First-principles data

Task: estimate the MS0 result for MgLu2HfO6 in R3 (remark: doubtful).
Answer: hole mass (harmonic mean over directions) 1.386 m_e

Q: What does HSE06 give for NaC9H7O7 in P-1 (-1% uniaxial strain along [001]) (remark: doubtful)?
A: The hole mass (harmonic mean over directions) is 2.381 m_e.

Q: What does TASK give for CaBeSbH in P3m1?
A: The hole mass (harmonic mean over directions) is 0.290 m_e.

Q: What does WC give for MgCuAlTe3 in Cm (remark: doubtful)?
A: The hole mass (harmonic mean over directions) is 0.624 m_e.

Task: estimate the rev-vdW-DF2 result for C5N4 in R3c (+3% biaxial strain in the (11-20) plane, other dimensions held) (remark: doubtful).
Answer: hole mass (harmonic mean over directions) 3.127 m_e

Q: What does LDA give for a sheet of InCl3 (on the lattice of InBr3) (remark: doubtful)?
A: The hole mass (harmonic mean over directions) is 4.082 m_e.

Task: estimate the r2SCAN+D3(BJ) result for CAsF5N2OSe2 in P21/c (on the lattice of CAsF5N2OS2) (remark: doubtful).
Answer: hole mass (harmonic mean over directions) 4.733 m_e

Q: What does LDA give for SnPbMg2Se2Te2 in P3m1 (-3% biaxial strain in the (0001) plane, other dimensions held)?
A: The hole mass (harmonic mean over directions) is 0.489 m_e.

Q: What does r2SCAN give for Ba2MgSeO6 in Fm-3m (remark: doubtful)?
A: The hole mass (harmonic mean over directions) is 1.402 m_e.

Q: What does PBEsol give for LiScPb2O6 in P-31m (remark: doubtful)?
A: The hole mass (harmonic mean over directions) is 1.346 m_e.

Task: estimate the LDA result for AgZnGaS3 in Cm (+1% biaxial strain in the (001) plane) (remark: doubtful).
Answer: hole mass (harmonic mean over directions) 1.162 m_e

Q: What does PBEsol give for Ca2TeF2 in P-3m1 (-1.5% biaxial strain in the (11-20) plane, other dimensions held) (remark: doubtful)?
A: The hole mass (harmonic mean over directions) is 0.575 m_e.

Task: estimate the rSCAN result for Mg2YAsO6 in R3 (remark: doubtful).
Answer: hole mass (harmonic mean over directions) 4.180 m_e

Q: What does HISS give for C3H3BrN2O3 in P21/m (-0.5% biaxial strain in the (001) plane) (remark: doubtful)?
A: The hole mass (harmonic mean over directions) is 2.589 m_e.

Q: What does rVV10 give for C17H22O5S in P1 (remark: doubtful)?
A: The hole mass (harmonic mean over directions) is 6.874 m_e.

Task: estimate the r2SCAN+D3(BJ) result for AgAuGa2O4 in C2.
Answer: hole mass (harmonic mean over directions) 1.002 m_e